Computed values

compound & space group & method & result \\
\hline
Au3Sb2F18 & P21/c & r2SCAN+rVV10 & C$_{11}$ 48.2 GPa; C$_{12}$ 23.0 GPa; C$_{13}$ 12.9 GPa; C$_{22}$ 40.3 GPa; C$_{23}$ 20.0 GPa; C$_{33}$ 69.0 GPa \\
orthorhombic Ca$_{2}$Pd$_{2}$Ge$_{3}$ & Cmcm, no. 63 & r2SCAN & Pd 4d PDOS per atom integrated over occupied states 9.4; band center ε_4d − E$_{F}$ of occupied Pd states -3.24 eV; Ge 4s PDOS per atom integrated over occupied states 1.5; band center ε_4s − E$_{F}$ of occupied Ge states -8.70 eV; Ge 4p PDOS per atom integrated over occupied states 3.2; band center ε_4p − E$_{F}$ of occupied Ge states -2.86 eV \\